Simulation summary

With r²SCAN, we obtain for MgBaSiS4 (space group I222, No. 23) an electronic part of the relative permittivity at the r²SCAN level of 4.12.
With PBEsol against the same mixture, we obtain for Ba3Y2UO9 (space group P63/mmc) (compare: mixture) a PBEsol energy relative to the mixture of competing phases of 68 meV atom⁻¹.
With r²SCAN, we obtain for Ga8CoTi2 (space group P4/mmm, No. 123) a shear modulus of elasticity of 47.2 GPa and a Young's modulus of 125 GPa.
With r2SCAN+D4, we obtain for LiClO4·3H2O (space group P6_3mc, No. 186) a net spin moment of 0.00 Bohr magnetons per atom.
Calculations on WHfY2O8 (space group C2, No. 5) with HSE yield a calculated lowest direct bandgap of 4.41 eV.
Calculations on Ta3LuSr2O11 (space group P2_1/m, No. 11) with HSE yield a formation energy per atom of -3.19 eV/atom.
Calculations on PH3BrCl3 (space group P1) (no spin) with r2SCAN+D4 yield a formation energy per atom of -0.38 eV/atom.
Calculations on RbMnAs (space group P4/nmm) with HSE yield a calculated lowest direct bandgap of 1.71 eV.